We ran r²SCAN on the (111) surface plane of LiTaN2 (I-42d) and found that its surface energy γ is 1.91 J m-2. When MgMo5O8 (P21/c) is calculated with r²SCAN, the bulk modulus is 168 GPa. We ran r2SCAN+rVV10 on NaLi2YP2 (P-3m1) and found that its bulk modulus is 53 GPa. We ran r²SCAN on Y2GaP (Cmcm) and found that its computed electronic band gap is 0.00 eV. We ran linear response in r2SCAN on Pd12P2H5 (P4mm) (spin-orbit: if heavy) and found that its electron-phonon coupling parameter λel-ph is 1.11. When Al4B6O15 (R3) is calculated with r²SCAN, the shear modulus is 80 GPa and the Young's modulus is 195 GPa. We ran PBEsol on Rb2Zn2As2Br (I4/mmm) and found that its resistivity of a square wire of width 8 nm at 300 K is 34.2 uOhm cm. We ran AMSET without the carriers' screening of phonons (r2SCAN's bands fitted to HSE06's, with spin-orbit coupling) on CdZnSeS (R3m) and found that its p-type carrier mobility at 600 K computed with AMSET is 13 cm²/(V s), its AMSET power factor S²σ at optimal hole doping at 600 K is 5.1 μW/(cm K²), its AMSET thermopower at 600 K for 10¹⁹ cm⁻³ hole doping is 356 μV K⁻¹, its maximum p-type thermoelectric figure of merit at 600 K (assumed κL) is 0.24, its AMSET hole mobility along the second-best axis at 600 K is 18 cm²/(V s) and its 1/τ_POP (holes, pure crystal, 600 K) is 179.7 per ps.